Mo(NMe2)4 adsorbed on bare Co(0001), molecular adsorbate, areal density 0.68 nm⁻² by r2SCAN+rVV10 => shortest bond from adsorbate Mo to surface Co 2.64 Å, shortest bond from adsorbate N to surface Co 1.99 Å, largest change in Mo-N bond length on adsorption 0.292 Å, largest change in C-N bond length on adsorption 0.016 Å